{"compound": "Mg3Ir2PdIn3(10-10)", "space_group": "P-62m", "system": "13.3-Å-thick slab", "method": "r2SCAN", "mean distance to the nearest neighbour [Å]": 2.707, "distance between the film's outermost nuclei [Å]": 11.69, "shortest distance between two atoms [Å]": 2.636}
{"compound": "Hf4TiSSe9", "space_group": "Cm", "system": "sheet, 2 layers", "method": "HSE06+D3", "electron affinity [eV]": 5.05}
{"compound": "TaTiSi2(11-20)", "space_group": "R-3m", "system": "3.6-Å-thick slab", "method": "PET-OMat-S (machine-learned potential)", "surface energy [J/m²]": 1.74}
{"compound": "SrPdInGa3", "space_group": "Cmcm", "method": "PBEsol", "energy of formation [eV per atom]": -0.50}